DFT results

## hexafluoroacetylacetone (enol) adsorbed on hydroxylated monoclinic ZrO2(-111), with 4.5 bridging OH per nm², coverage 0.75 per nm², reacted: split into C5HO2F6 (on Zr) and H (on O), 1 O-H bond opened
r2SCAN+rVV10 results
remark: not checked against measurements; other products may be lower
reactive adsorption energy from the gas (negative if exothermic): -2.10 eV

## H2S/α-Al2O3(0001) adsorption system, bare surface, coverage 0.73 per nm², reacted: split into SH (on Al) and H (on O), 1 S-H bond opened
HSE06-D3//r2SCAN+rVV10 results
remark: not checked against measurements; other products may be lower
reactive adsorption energy from the gas (negative if exothermic): -1.69 eV

## HfCl4 adsorbed on hydroxylated bixbyite Y2O3(111), with 3.1 bridging OH per nm², coverage 0.52 per nm², reacted: split into HfCl3 (on O and Y) and Cl (on Y), 1 Hf-Cl bond opened
RPBE-D3//r2SCAN+rVV10 results
remark: not checked against measurements; other products may be lower
reactive adsorption energy from the gas (negative if exothermic): -4.31 eV

## Si2H6 adsorbate on a clean RuAl(110) substrate, coverage 1.00 per nm², reacted: split into 2 × SiH (on Ru) and 4 × H (on Ru), 4 Si-H and 1 Si-Si bonds opened
RPBE results
remark: the same calculation in r2SCAN+rVV10 missed its lab check
reactive adsorption energy from the gas (negative if exothermic): -5.05 eV